tetragonal MgMnCu₂N (space group P4/mmm, no. 123) by r²SCAN → formation energy 0.0 eV/atom
orthorhombic ordered TaSi₀.₅Ge₀.₅ (space group Pmmm, no. 47) by r²SCAN → formation energy -0.1 eV/atom